* AlRh (#221), free-standing (110) nanofilm (thickness 1.05 nm), thickness: 5 atomic layers, top-side adsorbate: ordered O at 8 atoms/nm², temperature: 300 K, transport direction: [001]: PBEsol on rescaled r2SCAN geometries (remark: not checked against measurements) conductance per unit width in the ballistic limit (Fermi energy shifted by -0.2 eV) 9.01 G₀/nm, conductance per unit width in the ballistic limit (Fermi energy shifted by -0.1 eV) 9.33 G₀/nm, conductance per unit width in the ballistic limit (Fermi energy shifted by +0.1 eV) 8.29 G₀/nm, conductance per unit width in the ballistic limit (Fermi energy shifted by +0.2 eV) 8.39 G₀/nm
* Pt (Fm-3m), free-standing 4.98 nm thick (111) film, 22 atomic layers, 300 K, current along [10-1]: r2SCAN on rescaled PBEsol geometries (remark: not checked against measurements) conductance per unit width in the ballistic limit (Fermi energy shifted by -0.2 eV) 119 G₀/nm, conductance per unit width in the ballistic limit (Fermi energy shifted by -0.1 eV) 122 G₀/nm, conductance per unit width in the ballistic limit (Fermi energy shifted by +0.1 eV) 98.4 G₀/nm, conductance per unit width in the ballistic limit (Fermi energy shifted by +0.2 eV) 83.6 G₀/nm
* CoSi (P213), free-standing 0.62 nm thick (110) film, 12 atomic layers, both faces Si-terminated and cut 0.58 Å above the next Co/Si layer, 300 K, current along [1-10]: r2SCAN meta-GGA (remark: not checked against measurements; magnetic here, unlike the bulk, perhaps spuriously; functionals differ widely on its moments) G_ball/W 1.29 G₀/nm, ballistic conductance normalised to cross-sectional area 0.161 ×10¹⁵ S/m², ratio of ballistic conductance per cross-sectional area to that of the bulk 2.45, fraction of bulk conductivity at the same constant scattering time 4.23, G↑/(G↑ + G↓) in the ballistic limit (↑ = majority spin) 100 %
* AlCo (#221), free-standing (110) nanofilm (thickness 1.2 nm), thickness: 6 atomic layers, top-side adsorbate: ordered O at 8.9 atoms/nm², temperature: 300 K, transport direction: [001]: r2SCAN on rescaled PBEsol geometries (remark: not checked against measurements) conductance per unit width in the ballistic limit (Fermi energy shifted by -0.2 eV) 10.6 G₀/nm, conductance per unit width in the ballistic limit (Fermi energy shifted by -0.1 eV) 10.7 G₀/nm, conductance per unit width in the ballistic limit (Fermi energy shifted by +0.1 eV) 9.59 G₀/nm, conductance per unit width in the ballistic limit (Fermi energy shifted by +0.2 eV) 9.48 G₀/nm
* Ir (#225), free-standing (111) nanofilm (thickness 1.11 nm), thickness: 5 atomic layers, top-side adsorbate: ordered F at 7.8 atoms/nm², temperature: 300 K, transport direction: [1-21]: PBEsol + non-self-consistent spin-orbit coupling on rescaled r2SCAN geometries (remark: not checked against measurements) G_ball/W 21.1 G₀/nm, ballistic conductance normalised to cross-sectional area 1.48 ×10¹⁵ S/m², ratio of ballistic conductance per cross-sectional area to that of the bulk 0.768, fraction of bulk conductivity at the same constant scattering time 0.517, ballistic conductance normalised by that of the bare film for the same transport direction 0.859
* AlRu (#221), free-standing (111) nanofilm (thickness 0.43 nm), 5-atomic-layer slab, Al termination on both surfaces, 300 K, current ∥ [1-21]: r2SCAN meta-GGA (remark: not checked against measurements; magnetic here, unlike the bulk, perhaps spuriously; functionals differ widely on its moments) G_ball/W 5.25 G₀/nm, ballistic conductance normalised to cross-sectional area 0.944 ×10¹⁵ S/m², ratio of ballistic conductance per cross-sectional area to that of the bulk 0.691, fraction of bulk conductivity at the same constant scattering time 0.462, G↑/(G↑ + G↓) in the ballistic limit (↑ = majority spin) 55 %
* ScAl3 (#221), free-standing (111) nanofilm (thickness 1.89 nm), 8-monolayer film, J ∥ [1-21], 300 K: r2SCAN meta-GGA (remark: not checked against measurements) G_ball/W 9.22 G₀/nm, ballistic conductance normalised to cross-sectional area 0.378 ×10¹⁵ S/m², ratio of ballistic conductance per cross-sectional area to that of the bulk 0.673, fraction of bulk conductivity at the same constant scattering time 0.378
* NiAl (Pm-3m), free-standing 0.61 nm thick (110) film, 3 atomic layers, with 8.6 H atoms/nm² adsorbed in an ordered layer on the top face, 300 K, current along [001]: RPBE on rescaled r2SCAN geometries (remark: not checked against measurements) G_ball/W 7.35 G₀/nm, ballistic conductance normalised to cross-sectional area 0.921 ×10¹⁵ S/m², ratio of ballistic conductance per cross-sectional area to that of the bulk 0.954, fraction of bulk conductivity at the same constant scattering time 0.683, ballistic conductance normalised by that of the bare film for the same transport direction 0.796